Simulation summary

hydroxylated monoclinic HfO2(001), with 7.6 bridging OH per nm², band of the O-H stretch of hydrogen-bonded OH bonded to two Hf (3 modes per cell) at the reacting site before the step O-H* + HfCl4 → O-HfCl3* + HCl, 1.1 nm² cell by rev-vdW-DF2 (remark: not checked against measurements) -> infrared intensity I⊥ (per cell, field perpendicular to the surface plane) 9.3 km/mol
β-Si3N4(0001) with 6.0 NH2 and 6.0 NH per nm², band of the scissor of NH2 bonded to Si (7 modes per cell) at the reacting site before the step N-H* + MoCl5 → N-MoCl4* + HCl, 1.5 nm² cell by PBEsol (remark: not checked against measurements) -> infrared intensity I⊥ (per cell, field perpendicular to the surface plane) 200 km/mol
4H-SiC(0001), with one H on each top Si atom, band of the bend of SiH bonded to three C (8 modes per cell) at the reacting site before the step Si-H* + SiMe3(NMe2) → Si-SiMe3* + HNMe2, 1.0 nm² cell by rev-vdW-DF2 (remark: not checked against measurements) -> infrared intensity I⊥ (per cell, field perpendicular to the surface plane) 0.0 km/mol
(2×1)-reconstructed Si0.25Ge0.75(001) surface terminated with hydrogen except at the reaction site, band of the Si-Si stretch of SiH3 bonded to Si (mixed with the motion of the slab's own bonds; 2 modes per cell) at the reacting site after the step Si2H6(g) → SiH3* + SiH3* (at the two atoms of one dimer (bare Si and bare Si)), 2.5 nm² cell by rev-vdW-DF2 (remark: not checked against measurements; the product may have lower forms) -> infrared intensity I⊥ (per cell, field perpendicular to the surface plane) 0.0 km/mol
alpha-cristobalite SiO2 (101) surface carrying 4.9 × 10¹⁴ single silanols/cm², band of the Hf-N stretch of NH bonded to Hf and N (mixed with the skeletal bend at NH bonded to Hf and N; one mode per cell) at the reacting site after the step O-HfCl3* + N2H4 → O-HfCl2(NHNH2)* + HCl (earlier: HfCl4 binds at O-H and loses Cl as HCl), 1.6 nm² cell by PBEsol (remark: not checked against measurements; the product may have lower forms; rough, from few k-points) -> in-plane IR intensity per cell (x + y) 47 km/mol
(2×1)-reconstructed Si(100) surface with each dimer atom capped by a single H, band of the bend of SiH bonded to three Si (16 modes per cell), 1.2 nm² cell by r2SCAN+rVV10 (remark: not checked against measurements; this method's intensities are noisy on Si and Ge, and weak ones by twofold or more) -> infrared intensity I⊥ (per cell, field perpendicular to the surface plane) 1.7 km/mol
bare AlN(10-10), band of the antisymmetric C-H stretch of CH3 bonded to Si (the lower in wavenumber of 2 such; 2 modes per cell) at the reacting site after the step SiMe3(NMe2) → SiMe3* + NMe2*, 0.9 nm² cell by PBEsol (remark: not checked against measurements; the product may have lower forms) -> infrared intensity I⊥ (per cell, field perpendicular to the surface plane) 0.1 km/mol
pristine Ru(0001), band of the umbrella of CH3 bonded to Si (one mode per cell) at the reacting site before the step Cl* + SiMe3* → SiMe3Cl (earlier: SiMe3Cl dissociates at its bond to Cl), 1.0 nm² cell by r2SCAN+rVV10 (remark: not checked against measurements) -> infrared intensity I⊥ (per cell, field perpendicular to the surface plane) 0.1 km/mol